Calculated properties

HISS run on ScNi2In (Fm-3m), Lu substituting for Sc, 1 in 8 finished: electronic DOS in a window of about ±0.4 eV centered on the Fermi energy = 0.423 states/eV per atom
CAM-B3LYP run on BaGeAs2 (I-42d) finished: calculated energy band gap = 2.91 eV
MS-PBEl run on SnTe₂ (P3̄m1, trigonal), (0001) slab, 17.1 Å film finished: electronic DOS in a window of about ±0.2 eV centered on the Fermi energy = 0.542 states/eV per atom
GGA-PBEsol run on L21 MnRh₂Si finished: volume per atom = 12.9 Å³ per atom